DFT results

1. HCOOH(ads) → CHOH(ads) + O(ads) on Mo(110) at a CH$_2$CHCHCH$_2$ precoverage of 1.8 nm⁻², supercell area of 1.12 nm²: harmonic transition-state theory on optB88-vdW//rev-vdW-DF2 (remark: the same calculation in rev-vdW-DF2 missed its lab check on clean surfaces' barriers; the layer has a lower arrangement that the search missed; the barrier may be too high, as the path starts above the reactants' lowest state; any barrier to entering the layer is left out) base-10 logarithm of the reaction probability per incident gas molecule at 300 °C, if not blocked by the layer 0.0
2. the reaction HCOOH* → HCO* + OH* on Rh(211) precovered with 1.7 (EtCp) per nm², 1.78 nm² cell: harmonic transition-state theory on RPBE//rev-vdW-DF2 (remark: any barrier to entering the layer is left out) base-10 logarithm of the reaction probability per incident gas molecule at 300 °C, if not blocked by the layer -8.8